Calculated properties

When the aqueous cleavage of the Si-N bond of Si(NH2)3-N(SiH3)2 (a cluster model of silicon nitride) by HF with H3O⁺ (3 further explicit waters, etchant at 1 mol/L, its parts already together, associative path) is calculated with LC-ωPBE-D3(BJ)/SMD//B3LYP-D4 (remark: this method missed its lab check; the change with temperature is unreliable; probably overstates the barrier, as another protonated group would leave first; ωB97M-V's Si-N barriers are far below those from measured etch rates), the lg(k/s⁻¹) per bond from Eyring theory at 80 °C and c(preassociated etchant) = 1 mol/L is 1.6. We ran r2SCAN-D4/SMD//B3LYP-D4 on Si-O bond scission in Si(OSiH3)2(CH3)-OSiH3 (low-k SiCOH cluster model) by aqueous HF2⁻ in the presence of NH4⁺ (microsolvated by 3 additional H2O, c(preassociated etchant) = 1 mol/L, associative path) (remark: this method missed its lab check; the change with temperature is unreliable) and found that its lg(k/s⁻¹) per bond from Eyring theory at 80 °C and c(preassociated etchant) = 1 mol/L is 1.8. We ran DLPNO-CCSD(T)/CBS//B3LYP-D4 plus ωB97M-V/SMD solvation on the aqueous cleavage of the Si-N bond of Si(NH2)F2-NHSiH3 (a cluster model of silicon nitride) by acid hydrolysis with H3O⁺ (3 further explicit waters, etchant at 1 mol/L, associative path) (remark: this method missed its lab check; the change with temperature is unreliable; probably overstates the barrier, as another protonated group would leave first; ωB97M-V's Si-N barriers are far below those from measured etch rates) and found that its log₁₀(k_TST/s⁻¹) per bond (80 °C, [etchant] = 1 M) is 6.3 and its log₁₀(k_TST/s⁻¹) per bond (160 °C, [etchant] = 1 M) is 6.0. We ran LC-ωPBE-D3(BJ)/SMD//B3LYP-D4 on germanium–hydrogen bond cleavage by HF in aqueous media for germanium modeled as a Ge(GeH3)F2–H cluster (associative attack at 1 molar etchant, with 3 more water molecules included explicitly) (remark: this method missed its lab check; the change with temperature is unreliable; ωB97M-V's barriers for Ge and SiGe are far above those from measured etch rates) and found that its log₁₀(k_TST/s⁻¹) per bond (80 °C, [etchant] = 1 M) is -6.9. We ran r2SCAN-D4/SMD//B3LYP-D4 on the oxidation of the Ge–H bond in the SiGe cluster model Ge(SiH3)2(OH)–H by H2O2 in aqueous solution (+3 explicit H2O, 1 M etchant, 1-step oxidation) (remark: this method missed its lab check; the change with temperature is unreliable; B3LYP-D4 and ωB97M-V disagree, so the saddle may be misplaced; ωB97M-V's barriers for Ge and SiGe are far above those from measured etch rates) and found that its log₁₀(k_TST/s⁻¹) per bond (80 °C, [etchant] = 1 M) is 0.0. When the aqueous cleavage of the Si-N bond of Si(OH)2-NH in the ring Si(OH)2NH(SiH2NH) (a cluster model of silicon nitride) by F⁻ (associative attack at 1 molar etchant, with 3 more water molecules included explicitly) is calculated with LC-ωPBE-D3(BJ)/SMD//B3LYP-D4 (remark: this method missed its lab check; the change with temperature is unreliable; ωB97M-V's Si-N barriers are far below those from measured etch rates), the log₁₀(k_TST/s⁻¹) per bond (80 °C, [etchant] = 1 M) is 5.1. When the aqueous oxidation of the Si-H bond of SiH(SiH3)2-H (a cluster model of silicon) by Br2 (3 further explicit waters, etchant at 1 mol/L, one-step oxidation) is calculated with ωB97M-V/C-PCM//B3LYP-D4 (remark: this method missed its lab check; the change with temperature is unreliable; rough, as its top isn't a saddle), the log₁₀(k_TST/s⁻¹) per bond (80 °C, [etchant] = 1 M) is 4.4. When the aqueous cleavage of the Si-O bond of SiH-O at a corner of the cage Si4O6, whose other corners bear H (a cluster model of hydrogen silsesquioxane) by HF (associative attack at 1 molar etchant, with 3 more water molecules included explicitly) is calculated with r2SCAN-D4/SMD//B3LYP-D4 (remark: this method missed its lab check; the change with temperature is unreliable), the log₁₀(k_TST/s⁻¹) per bond (80 °C, [etchant] = 1 M) is 6.2.